DFT results

We ran harmonic transition-state theory on rev-vdW-DF2 on the reaction RuCl2(CO)3* → RuCl2(CO)2* + CO* on Ru/Si-terminated CsCl-type RuSi(110) precovered with 16.5 Ru per nm² (surface cell area 0.97 nm²) (remark: this method missed its lab check on clean surfaces' barriers; the program warned about an electronic state; an adsorbed state may be short-lived; it may split as it lands; the surface itself rearranges; may be too fast, as any rise to the separated fragments isn't counted) and found that its log10 k_fwd (s⁻¹) at 200 °C is 8.7, its log10 k_fwd (s⁻¹) at 300 °C is 9.4 and its log10 k_fwd (s⁻¹) at 400 °C is 9.8.